Computed values

the cubic BaCa3Sc2Ta2O12 (110) surface (space group Pn-3, no. 201) was studied in DFT-r2SCAN, where its γ_surf equals 1.4 J/m2.